| crystal | space group | case | theory | remark | formation energy with Fermi level in mid gap [eV] |
|---|---|---|---|---|---|
| BaCO3 | Pmmn | F on O's site, site 4e at 0.25 0.55 0.63, in the growth that favours it most | r2SCAN with HSE06 band edges | further charges may be stable | 2.31 |